Computed values

formula  symmetry  system  theory  remark  isotropic ⁹¹Zr hyperfine coupling a [MHz]
monoclinic ZrO2  P21/c  interstitial Zr, charge +1, spin 1/2, about C1 symmetry, nucleus: Zr with 7 O at 2.13 to 2.44 Å and 2 Zr at 2.57 to 2.76 Å, part of the defect and with the most spin  r2SCAN on HSE06 geometries  hardly checked against measurements for such a metal; much of the isotropic part may be the PAW potential's error; the isotropic part is numerically unsure by about 3 MHz; the orbital term is left out, and may be large; the isotropic part lacks core polarization; in a test radical the isotropic part was over 25% off the all-electron value  -43.0